Zr6IrSb2 (P-62m) by r2SCAN => volume per atom 21.9 Å³ per atom
Ni6SnGeSe8 (Imm2) by r2SCAN => volume per atom 20.3 Å³ per atom
HgTeCl (P-1) by PET-OMAD-S+D3(BJ) (machine-learned potential) => volume per atom 28.7 Å³ per atom
Sr2PbF6 (Immm) by PBEsol => volume per atom 16.3 Å³ per atom
AgHS (Ama2) by HSE06 (remark: doubtful: it relaxed to a cell whose proportions differ from the given one's by over 8%) => volume per atom 18.6 Å³ per atom
ZnInNO (Pmc21) by PBEsol => volume per atom 13.6 Å³ per atom
Cu4Mg2SiGeSe7S (Pm) by PET-OMAD-S+D3(BJ) (machine-learned potential) => volume per atom 20.7 Å³ per atom
CuMnBiSe3 (P21/m) by MACE-MPA-0 (machine-learned potential) (remark: not the ground state) => volume per atom 23.2 Å³ per atom